Computed values

[r2SCAN+U+rVV10] Co3TeO8 (C2/m): bulk modulus = 84 GPa
[r2SCAN+SOC] Y3Mn3S8 (R-3m): magnetic anisotropy constant = -0.014 MJ/m³, magnetic anisotropy energy = -0.0094 meV per magnetic atom
[DFT (r2SCAN)] YIr2GaB (Cmcm), 193Ir Mössbauer spectrum: quadrupole splitting (Ir) = -2.84 mm/s, field gradient Vzz (Ir) = -18.4 ×10²¹ V/m², field gradient's asymmetry (Ir) = 0.12
[r2SCAN with HSE06 band edges] YBi(PO4)2 (I-4m2), vanadium at the Y position (remark: further charges may be stable): zero phonon line (electron capture at charge 0) = 3.26 eV, relaxation energy (electron capture at charge 0) = 1.35 eV, mean phonon energy (electron capture at charge 0) = 63 meV, lower bound on the Huang Rhys factor (electron capture at charge 0) = 21.4, classical barrier to nonradiative capture (electron capture at charge 0) = 0.67 eV, emission peak if radiative (electron capture at charge 0) = 1.91 eV
[DFT (r2SCAN)] Fe76Zr10B14 glass (at.%) (remark: a learned potential made the glass; the density missed its lab check): Young's modulus = 132.244 GPa, mean coordination by solid-angle shells = 12.270, mean bond length by solid-angle shells = 2.572 Å
[DFT (r2SCAN)] NbPdAuZn (P4mm): field gradient Vzz (Nb) = -0.83 ×10²¹ V/m², quadrupole coupling size (Nb) = 6.41 MHz, highest NQR line (Nb) = 1.07 MHz
[HSE06+SOC] Sr4V2O9 (P-3c1), conduction electrons (remark: The electrons are so heavy that they may hop rather than move in bands, which the calculation assumes): highest power factor over relaxation time (300 K) = 6.7 ×10¹⁰ W/(m K² s), highest power factor over relaxation time (600 K) = 6.8 ×10¹⁰ W/(m K² s), highest power factor over relaxation time (900 K) = 6.8 ×10¹⁰ W/(m K² s)
[DFT (r2SCAN)] La8CoAu2 (C2/m): field gradient Vzz (Au) = 20.6 ×10²¹ V/m², field gradient's asymmetry (Au) = 0.53
[DFT (r2SCAN)] Ba2ZnFeO6 (Fm-3m): Curie temperature = 109 K, mean field temperature = 117 K, Curie Weiss temperature = 117 K, magnon bandwidth = 17 meV
[DFT (r2SCAN)] K2Li2US4 (C2/m): other spins edge below the valence band top = 1.54 eV
[r2SCAN+SOC] Y2CoAu (Amm2): orbital moments (spins along a, Au) = -0.012 μB, orbital moments (spins along c, Au) = -0.016 μB
[HSE06+SOC] perovskite CaZrS3 (Pnma): undoped Seebeck coefficient (a, 900 K) = -661 μV/K, undoped Seebeck coefficient (b, 900 K) = 186 μV/K, undoped Seebeck coefficient (c, 900 K) = -356 μV/K